AlMoTiC [No. 186], (11-20) face, d_slab = 7.5 Å / hybrid DFT (HSE06) / calculated band gap: 0.00 eV